DFT results

AM05 gives orthorhombic VW3 [Cmmm] (biaxial ε∥ = +1.6%, (010) plane) a volume of 15.4 Å³ per atom. r²SCAN+rVV10 gives monoclinic ordered GeS0.5Se0.5 [Pm] (biaxial ε∥ = +1%, (001) plane) a lattice constant a of 4.533 Å, a lattice constant b of 7.492 Å, a lattice constant c of 10.76 Å, a density of 4.660 g/cm³, a mean distance to the nearest neighbour of 2.468 Å and a shortest distance from S to its first shell of neighbours of 2.420 Å.